Computed values

bixbyite In2O3, Al-on-In substitution, charge +1, spin 1/2, on the In site with 6 O at a mean 2.19 Å, about C2 symmetry, nucleus: In with 6 O at 2.13 to 2.25 Å, 4.21 Å from the atom with the most spin, mean of 2 alike
functional: PBEsol on HSE06 geometries
e²Qq/h of ¹¹⁵In: -99.8 MHz
Voronoi spin population of the atom: 0.000 electrons

InGaZnO4 [P2/m], Mg on Zn's site next to interstitial O, Ga and Zn ordered in rows, charge +1, spin 1/2, about Cs symmetry, nucleus: In with 5 O at 2.07 to 2.20 Å, 2.59 Å from the atom with the most spin
functional: HSE06
e²Qq/h of ¹¹⁵In: 198 MHz
nuclear quadrupole coupling asymmetry η: 0.05
Voronoi spin population of the atom: -0.003 electrons
s-orbital spin population in the atom's PAW sphere: -0.001 electrons
Np↑ − Np↓ in the atom's PAW sphere: -0.004 electrons